Simulation summary

| Formula | Space group | Case | Theory | Limited density-of-states mass of the electrons in HSE06 [mₑ] |
|---|---|---|---|---|
| HgGa2Si6Se2 | R-3m | - | DFT-HSE06 | 1.73 |
| SiP (silicon monophosphide) | R-3c, rhombohedral | carriers: electrons | DFT-HSE06 | 1.22 |
| Ga₇AsN₈ | Cmc2₁, orthorhombic | carriers: electrons | DFT-HSE06 | 0.53 |